Computed values

With HSE06 on r²SCAN geometries, we obtain for an O atom (bonded to 2 In and 2 Zn at 1.97 to 2.37 Å) in amorphous In-Ga-Zn oxide (In:Ga:Zn = 1:3:6) (defect-free, quenched sample 6) (remark: such values missed their lab check; a learned potential made the glass) a quadrupole coupling C_Q of ¹⁷O of -1.82 MHz. Calculations on an O atom (bonded to 3 In and 1 Zn; 2.91 Å from the defect) at an O vacancy holding two H (charge 0; as two H on metals; the missing O was bonded to 4 In; nearest metals In at 1.7 Å, In at 2.4 Å, In at 2.4 Å, In at 2.8 Å and Zn at 3.7 Å) in indium zinc oxide (amorphous, 2 In per 1 Zn) with r2SCAN (remark: such values missed their lab check; a learned potential made the glass; includes a lasting rearrangement of the glass) yield a quadrupole coupling C_Q of ¹⁷O of 2.97 MHz and a field-gradient asymmetry η of 0.36. With HSE06 on r²SCAN geometries, we obtain for an O atom (bonded to 1 Ga and 2 Zn at 1.79 to 1.97 Å) in gallium zinc oxide (amorphous, 1 Ga per 1 Zn) (defect-free, quenched sample 6) (remark: such values missed their lab check; a learned potential made the glass) a quadrupole coupling C_Q of ¹⁷O of 5.96 MHz. With HSE06 on r²SCAN geometries, we obtain for an O atom (bonded to 4 Zn; 3.76 Å from the defect) at interstitial H (charge +1; as a hydroxyl; nearest metals Zn at 2.2 Å, Zn at 2.4 Å, Zn at 2.4 Å, Zn at 2.7 Å and In at 2.7 Å) in indium zinc oxide (amorphous, 1 In per 5 Zn) (remark: such values missed their lab check; a learned potential made the glass; includes a lasting rearrangement of the glass) a quadrupole coupling C_Q of ¹⁷O of 1.82 MHz.